First-principles data

Formula; System; Method; Remark; Partial charge of the attacked lanthanum from Bader analysis [e]; q_Bader(leaving O) [e]; QTAIM charge of the molecule's attacking H atom [e]; q_Bader(transferred H) [e]
a-La2Si2O7; reaction La-O + H2 → La-H + H-O of one molecule with one La-O bond, one representative 2.43 Å bond, the attacked lanthanum having 8 O neighbours and the leaving O having 1 Si and 2 La neighbours at 108° and 157° from the bond, in the reacted configuration; r²SCAN+rVV10; "a learned potential made the glass; other bonds change too; the attacked bond doesn't fully break"; 2.16; -1.51; -0.54; 0.68